DFT results

Task: estimate the HSE06 result for the point defect Oᵢ in InGaZnO₄ (#10) (cation-ordered cell, minimum-energy defect configuration for every charge state) (remark: not checked against measurements).
Answer: change in formation energy at a hydrostatic volume change of -1.5% (charge -2, Fermi level at the valence band top) 92 meV, change in formation energy at a hydrostatic volume change of +1.5% (charge -2, Fermi level at the valence band top) -100 meV, change in formation energy at -2% biaxial strain in the (001) plane (charge -2, Fermi level at the valence band top) 500 meV, change in formation energy at +2% biaxial strain in the (001) plane (charge -2, Fermi level at the valence band top) -590 meV, change in formation energy at -1% strain under uniaxial stress along [100] (charge -2, Fermi level at the valence band top) 59 meV and change in formation energy at +1% strain under uniaxial stress along [100] (charge -2, Fermi level at the valence band top) -60 meV

Task: estimate the CCSD(T)//ωB97X-D3(BJ) result for e + SiBr₃I → I + SiBr₃+ + 2e (dissociative ionization, gas phase) (remark: not checked against measurements).
Answer: thermochemical threshold energy at 0 K 10.50 eV

Task: estimate the r²SCAN+rVV10 with PBEsol's Born charges and ε∞ result for anatase-phase TiO₂ in which 1 Sr and 2 Ta replace Ti atoms in a cell of 16 formula units (lowest-energy arrangement identified, zero stress, space group C2, ideal anatase setting with a ≤ b, monodomain, clamped (constant-strain) response at 0 K) (remark: this method missed its lab check).
Answer: mean static permittivity 40.8, static permittivity along a 48.3, static permittivity along b 48.3 and static permittivity along c 25.8

Q: What does r²SCAN-D4//ωB97X-D3(BJ) give for the electron-impact fragmentation of SnF₄(CO) gas into the anion SnF₄⁻ and the cation CO⁺ (remark: not checked against measurements)?
A: The thermochemical threshold energy at 0 K is 11.57 eV.

Task: estimate the HSE06 ΔSCF on r²SCAN geometries result for a Zn atom (neighbours O at 1.92, 1.97 and 2.00 Å; H at 1.75 Å; nearest metal In at 2.78 Å; 1.75 Å from the defect) at an O vacancy holding one H (charge +1; as H on metal; the missing O was bonded to 2 In and 2 Zn; nearest metals Zn at 2.0 Å, Zn at 2.1 Å, In at 2.1 Å, In at 2.4 Å and Zn at 3.4 Å) in amorphous In-Zn oxide (In:Zn = 1:2) (remark: not checked against measurements; a learned potential made the glass; without the cell's charged background, about 0.2 eV higher per unit of positive charge).
Answer: core-level Zn 2p binding-energy shift (relative to its element's mean in the defect-free film) 0.53 eV

Task: estimate the HSE06-D3//r²SCAN+rVV10 result for NO/Si₀.₅Ge₀.₅(100)-p(2×2), bare surface, buckled dimers (intact molecule, surface coverage 0.82 nm^-2) (remark: the same calculation in r2SCAN+rVV10 missed its lab check; one random arrangement of the alloy; at best metastable, as a reacted form is lower in r2SCAN+rVV10; a bond of the surface opens).
Answer: adsorption energy (negative if bound) -1.17 eV

Task: estimate the r2SCAN result for InP (#216) (under (111)[-1-12] shear, all other stress components relaxed) (remark: past the first instability in r2SCAN).
Answer: shortest In-P distance (among the unstrained crystal's neighbours, at the highest stress) 2.51 Å and longest In-P distance (among the unstrained crystal's neighbours, at the highest stress) 2.74 Å

Q: What does LDA on r²SCAN geometries give for the single Shockley stacking fault (4,2) on (0001) in SiC (P63mc) (6H polytype, Zhdanov numbers counted towards the Si face, under 2% tensile biaxial strain in the plane)?
A: The step in an electron's potential energy across the fault (going towards the cation face) is -0.002 eV.

Q: What does RPBE//r²SCAN+rVV10 give for the etch step *NH + HCl(g) → Cl (on 1 Ga) + *NH-H (HCl splitting its H-Cl bond) on (10-10) face of GaN with one F adsorbed on each topmost Ga site and one H on each topmost N site (simulation box with 0.99 nm² in-plane area) (remark: not checked against measurements)?
A: The adsorption energy before reaction (negative if bound) is -0.03 eV and the reaction energy (from the separated reactants to the product) is 1.68 eV.

Q: What does PBEsol + defect scattering theory give for interstitial Cl in LuSi (Cmcm) (remark: not checked against measurements)?
A: The residual resistivity in the dilute limit (averaged over directions) is 33.1 μΩ cm per at.%.

Q: What does RPA@PBEsol//r²SCAN+rVV10 give for H2S adsorbed on bare Mo(110) (coverage 0.89 per nm², intact) (remark: not checked against measurements; at best metastable, as a reacted form is lower in r2SCAN+rVV10)?
A: The adsorption energy (negative if bound) is -1.00 eV.

Q: What does ωB97M-V with measured sublimation enthalpies and rev-vdW-DF2's formation energy of the solid give for the reaction Cu(dmap)2(g) + 2 Al(CH3CH(CH2)CH3)3(g) → CuAl2(s) + Hdmap(g) + CH3N(CH3)CH2C(CH3)O(g) + 6 CH3C(CH2)CH3(g) + 3 H2(g) (Hdmap: 1-dimethylamino-2-propanol, dmap: 1-dimethylamino-2-propoxide) (remark: this method missed its lab check)?
A: The reaction enthalpy at 298 K is 3.23 eV.